First-principles data

formula; symmetry; case; method; total magnetization of the cell [μB]; max. atomic spin moment ms [μB]
ZnSnAs2; P3m1, No. 156; neutral Sn vacancy, 36 atoms/cell; HSE06@PBE; 0.000; 0.000